First-principles data

hydrogen interstitial (H_i) in a-In-Ga-Zn-O with In:Ga:Zn = 2:1:2, q = +1, hydroxyl site: O coordinated by Zn (2.07 Å), In (2.13 Å), In (2.19 Å), next O 1.61 Å away from H / r²SCAN (remark: a learned potential made the glass; this method's wavenumbers just missed their lab check) / harmonic O-H stretch wavenumber: 3039 cm-1 / O-H bond length: 0.998 Å / Bader charge of H: 0.61 e
Ga vacancy near the interface of Al2O3 on GaN(0001), 0.8 Å into the GaN from interface 1 (Ga-face (0001) GaN against Al2O3), site bonded to 3 N + 1 O / HSE (remark: one site in one model; the defect moves or rebonds away from this site; includes a wider rearrangement of the stack; not converged with the cell's size; a broken-symmetry spin state; this method missed its lab check) / effective correlation energy U (charge +1): -0.03 eV / effective correlation energy U (charge 0): -0.79 eV
η-AuSn4 [Ccce, No. 68], r2SCAN-optimized geometry with lattice parameters c < a < b / LAK + Boltzmann transport with a constant mean free path (remark: not checked against measurements) / transverse orbital magnetoresistance Δρ/ρ (averaged over three axes, with field times mean free path at 100 T nm): 4.8 % / transverse orbital magnetoresistance Δρ/ρ (averaged over three axes, with field times mean free path at 1000 T nm): 85 % / longitudinal orbital magnetoresistance Δρ/ρ (averaged over three axes, with field times mean free path at 100 T nm): 2.2 % / longitudinal orbital magnetoresistance Δρ/ρ (averaged over three axes, with field times mean free path at 1000 T nm): 31 %
polar orthorhombic (space group No. 29) HfO2 with Al on 6.25% of cation sites, compensating V_O on 1.56% and uncompensated V_O on 1.56% of O sites, cell and ions relaxed to zero stress, single Hf30Al2O62 SQS cell / GGA-PBEsol (remark: not checked against measurements) / Hill bulk modulus: 203 GPa / Hill shear modulus: 96 GPa
ZrO2 [Pca21], Pt on Zr's site / r2SCAN with HSE06 band edges (remark: spin-orbit coupling matters here, and is left out; less sure for a partly filled d or f shell; the host's gap may be too narrow) / transition level above valence band (+1/0): 1.22 eV / transition level below conduction band (+1/0): 4.27 eV / transition level above valence band (-2/-4): 3.91 eV / transition level below conduction band (-2/-4): 1.59 eV
amorphous Ti37Al27C36 with one added V atom, atom relaxed after insertion at the largest voids, unweighted mean over sites / r²SCAN (remark: a learned potential made the glass) / magnetic moment of V (at the easiest hop's saddle): 1.40 μB / distance from V to its nearest atom (at the easiest hop's saddle): 2.31 Å
Nb5Ni4P4 [I4/m, No. 87], r²SCAN geometry / HSE06 + Boltzmann transport with a constant relaxation time (remark: the same calculation in r2SCAN missed its lab check on Hall coefficients for a constant mean free path; a component's sign depends on the scattering that is assumed) / ordinary weak-field Hall coefficient at 295 K (negative if electron-like) (field along a): 1.95 ×10⁻¹⁰ m³/C / ordinary weak-field Hall coefficient at 295 K (negative if electron-like) (field along c): -1.72 ×10⁻¹⁰ m³/C / ordinary weak-field Hall coefficient at 295 K (negative if electron-like) (averaged over directions): 0.725 ×10⁻¹⁰ m³/C
fluorinated monoclinic HfO2(-111), with 18.3 F per nm², one impact of a neutral 5 eV Cl atom, incident along the normal, on a line that passes 1.14 Å from F 1.0 Å above the top and 1.30 Å from Hf 0.5 Å below the top, slab at 0 K, depths below the host's highest atom, negative above it / r2SCAN molecular dynamics (remark: the total energy wasn't well conserved; one trajectory, not a mean) / kinetic energy of the projectile (at 93.8 fs): 0.69 eV / kinetic energy of the projectile (at 129.8 fs): 0.27 eV / kinetic energy of the projectile (at 171.8 fs): 0.36 eV / kinetic energy of the projectile (at 213.8 fs): 0.37 eV / kinetic energy of the projectile (at 255.8 fs): 0.49 eV / kinetic energy of the projectile (at 294.8 fs): 0.45 eV
gaseous Ir(O)H, name: hydridooxoiridium / ωB97X-D3(BJ) / zero-point energy: 0.242 eV
bilayer of a-HfO2 on top of a-InGaZnO4, Ga atom (bonded to 3 O at 1.87 to 1.94 Å and 1 In at 2.70 Å; 1.7 Å from the defect's centre; 6.8 Å into the amorphous InGaZnO4 from the interface) at an O vacancy (charge 0; 5.2 Å into the amorphous InGaZnO4 from the interface) in a stack / r2SCAN ΔSCF on HSE06 geometries (remark: atoms' shifts narrowly missed their lab check; one small model of the interface) / core-level Ga 2p binding-energy shift (relative to the mean line inside the amorphous InGaZnO4 without the defect): -0.35 eV
reaction Ti(N(CH3)2)2Cl* + AlH3Cl* → TiH(N(CH3)2)2Cl* + AlH2Cl* on Al-terminated Al3Ti(110) / r2SCAN+rVV10//rev-vdW-DF2 (remark: the same calculation in rev-vdW-DF2 missed its lab check) / activation barrier from the separately adsorbed reactants: 0.46 eV
amorphous InGaZnO4, O atom (neighbours Ga at 1.89 Å (which has 4 O), Zn at 1.96 Å (4 O), Zn at 1.99 Å (4 O), Zn at 2.00 Å (4 O)), defect-free, quenched sample 6, 1 eV broadening, energy scale calibrated to ZnO's measured peak / LAK with a full core hole on r2SCAN geometries (remark: not checked against measurements; a learned potential made the glass) / peak cross-section of the O K-edge absorption (1st of 2 peaks): 1.30 Mb / peak cross-section of the O K-edge absorption (2nd of 2 peaks): 0.46 Mb
H⁻ + GeF dissociation channel of isolated GeHF⁻ / ωB97M-V//ωB97X-D3(BJ) (remark: not checked against measurements) / dissociation energy at 0 K: 2.93 eV
isolated Rh adatom on Rh(111) with 0.25 ML I / RPBE (remark: not checked against measurements; the added element's arrangement is assumed) / hopping diffusion barrier in the easiest direction: 0.365 eV
SiF2CH3(ads) → CH3(ads) + SiF2(ads) on C54-phase TiSi2(111) with Si termination / rev-vdW-DF2 (remark: not checked against measurements) / reaction energy (each species adsorbed separately): 0.32 eV
CaF2 [Fm-3m], H on F's site / DD-RSH-CAM / highest stable charge: 2 e / lowest stable charge: -2 e
HfAs2 [Pnma], r2SCAN structure, axes b < a < c / r²SCAN / product ρλ of resistivity and mean free path (constant mean free path, along a): 65.7 ×10⁻¹⁶ Ω m² / product ρλ of resistivity and mean free path (constant mean free path, along b): 106 ×10⁻¹⁶ Ω m² / product ρλ of resistivity and mean free path (constant mean free path, along c): 168 ×10⁻¹⁶ Ω m² / product ρλ of resistivity and mean free path (constant mean free path, from the conductivity's mean over directions): 98.0 ×10⁻¹⁶ Ω m²
aqueous-phase scission of the yttrium–oxygen bond in Y(OH)2(H2O)-OY(OH)2(H2O) (a molecular model for Y2O3) by H2O2 (whose oxygen–oxygen bond stays intact), 3 additional explicit waters, etchant concentration 1 mol/L, via initial coordination of the entering group to the metal / ωB97M-V/C-PCM//B3LYP-D4 (remark: this method missed its lab check; includes the metal's uptake of water; the metal may hold too few waters; forms with a further bridge, which can be much lower, were left out) / Gibbs energy of the reactant complex relative to the separated reactants (25 °C): -84.0 kJ/mol / Gibbs energy of the first transition state relative to the separated reactants (Y-O forms, 25 °C): -80.2 kJ/mol / Gibbs energy of the first intermediate relative to the separated reactants (with the bond whole and a new group other than water on the metal, 25 °C): -73.4 kJ/mol / Gibbs energy of the second transition state relative to the separated reactants (2 H transfers, 25 °C): -59.9 kJ/mol / Gibbs energy of the second intermediate relative to the separated reactants (with the bond whole and a new group other than water on the metal, 25 °C): -117.2 kJ/mol / Gibbs energy of the third transition state relative to the separated reactants (Y-O breaks, 25 °C): -50.5 kJ/mol
monolayer MoS2 with 11.5 × 10¹⁴ cm⁻² of adsorbed hydrogen, removal of one surface atom as H2S(g), 1.40 nm² supercell / HSE06//r2SCAN+rVV10 (remark: not checked against measurements; a rebuilt layer, which a real surface needn't reach; an upper bound) / removal energy (at the easiest site found, with any ligands taken from the surface): -1.34 eV
mono-Cl-terminated Si(111), one Cl per top-layer Si, etch step (*Si)SiCl3 → *SiCl + SiCl2(g) (SiCl2 leaving; once the site has reacted with 2 HCl), 1.15 nm² supercell / HSE06-D3(BJ)//r2SCAN+rVV10 (remark: r2SCAN+rVV10 missed its lab check on barriers; includes the strain of a crowded layer) / activation barrier: 0.45 eV / reverse barrier (from an intermediate): 0.37 eV / overall barrier (largest rise from any state to a later one, desorption included): 0.55 eV
gaseous ZnEtF, name: ethylfluorozinc / ωB97X-D3(BJ) / zero-point energy: 1.826 eV
zinc-blende AsB, antimony on the boron site (Sb_{B}), net charge +1, 1 unpaired e⁻, 1E20 defects/cc, free-carrier scattering omitted / PBEsol (partly with r2SCAN force constants) + T-matrix and Boltzmann transport (remark: the same calculation in r2SCAN missed its lab check on dopants that give free carriers; leaves out scattering by the defect's spin or reorientation; from a small supercell, whose images affect the defect strongly) / lattice thermal conductivity at 200 K: 136 W/(m K) / lattice thermal conductivity at 400 K: 103 W/(m K) / lattice thermal conductivity at 600 K: 85.7 W/(m K)
amorphous Ga-Zn oxide (Ga:Zn = 2:1), Zn atom (bonded to 4 O at 1.91 to 2.03 Å), defect-free, quenched sample 1 / r²SCAN (remark: such values missed their lab check; a learned potential made the glass) / quadrupole coupling C_Q of ⁶⁷Zn: -19.6 MHz / field-gradient asymmetry η: 0.39
2×1-reconstructed Si(001), otherwise H-terminated, reaction SiHCl3(g) → SiCl3* + H* (dissociative adsorption) at the two atoms of one dimer (bare Ge and bare Ge), 2.36 nm² supercell / HSE06-D3(BJ)//r2SCAN+rVV10 (remark: r2SCAN+rVV10 missed its lab check on barriers) / activation barrier (from the adsorbed state): 0.57 eV / transition-state energy (relative to the separated reactants): 0.03 eV / reverse barrier: 2.22 eV / overall barrier (largest rise from any state to a later one): 0.57 eV
Pca21-phase ZrO2 in which Ce fills adjacent cation planes normal to b in turn, on 6.25% of the cation sites, fully relaxed Zr30Ce2O64 supercell / HSE (remark: not checked against measurements) / lattice constant a: 5.287 Å / lattice constant b: 5.082 Å / lattice constant c: 5.107 Å
gas-phase electron-impact dissociative ionization e + Si2H5Cl → Si2H5⁺ + Cl + 2e, parent molecule: chlorodisilane / CCSD(T)//ωB97X-D3(BJ) (remark: not checked against measurements) / thermochemical threshold energy at 0 K: 12.12 eV
Heusler LuCu2In [Fm-3m] / RPBE (remark: not checked against measurements) / squared Drude plasma energy: 27.0 eV²
single gas-phase pair of neutral Cu and Ag atoms, collision treated classically, repulsive wall only, lowest state found, as a function of relative translational energy / scalar-relativistic CCSD(T) (remark: not checked against measurements) / momentum-transfer cross section (at 100 eV): 4.26 Å²
gaseous SiH4, name: silane / ωB97M-V//ωB97X-D3(BJ) (remark: not checked against measurements) / adiabatic ionization energy (the cation is rearranged): 10.89 eV
amorphous oxide of In and Zn in the atomic ratio 1:1, Zn atom (bonded to 4 O at 1.89 to 2.05 Å), quenched, defect-free, sample ID 4 / LAK on r2SCAN geometries (remark: such values missed their lab check; a learned potential made the glass) / quadrupole coupling C_Q of ⁶⁷Zn: 27.5 MHz
gaseous CrF5, name: chromium pentafluoride / PBE0-D3(BJ)//ωB97X-D3(BJ) (remark: not checked against measurements; a ground state's spin is unsure) / adiabatic ionization energy (the cation is in loosely held pieces): 13.03 eV
In3S4 [Fd-3m, No. 227], r²SCAN geometry / r²SCAN / mean Fermi velocity: 6.11 ×10⁵ m/s